Compound  Symmetry  Functional  Gravimetric heat capacity at constant volume (298 K) [J/(g K)]
Ca₃GeO  Pnma  r²SCAN  0.543
LuBiCl₆  C2  r2SCAN+rVV10  0.317
Y₂(CO₃)₃  I2₁3  r²SCAN  0.599
BaGaF₅  P2₁2₁2₁  r²SCAN  0.494
Li₂Ni₃AsO₈  R3̄  r2SCAN+U  0.620
Mg₄CdSe₅  P3m1  r2SCAN+rVV10  0.382
A-type Y2O3  P-3m1  r²SCAN  0.446
ZnSe  R3m  r²SCAN  0.328